Simulation summary

Q: What does r²SCAN+rVV10//rev-vdW-DF2 give for the reaction SiH3Cl* → SiH2Cl* + H* on Co/Si-terminated CoSi(100) precovered with 3.2 Me-amd per nm² (1.56 nm² cell, Me-amd: N,N'-dimethylacetamidinate) (remark: the same calculation in rev-vdW-DF2 missed its lab check on clean surfaces' barriers; the surface itself rearranges; the layer rearranges into a higher form than its reference, and a lower one may exist; it may split as it lands; the layer has a lower arrangement that the search missed; the slab's lower magnetic state isn't used)?
A: The forward activation barrier from the adsorbed reactant is 0.20 eV.

Q: What does optB88-vdW//rev-vdW-DF2 give for the SiH3N(CH3)2* → SiH2N(CH3)2* + H* step on Si-terminated NbSi2(10-12) at a CH3 precoverage of 7.8 nm⁻² (supercell area of 1.53 nm²) (remark: the same calculation in rev-vdW-DF2 missed its lab check on clean surfaces' barriers; the surface itself rearranges; may include a further rebuilding of the surface; getting through the layer probably has a higher barrier)?
A: The forward activation barrier from the adsorbed reactant is 0.60 eV and the E_TS − E(gas-phase reactant) is 0.10 eV.